cyclo-CH2CH2CH2CHCH adsorption structure on Ir(111) by rev-vdW-DF2 → shortest bond from adsorbate C to surface Ir 2.16 Å, longest C-C bond length within the adsorbate 1.54 Å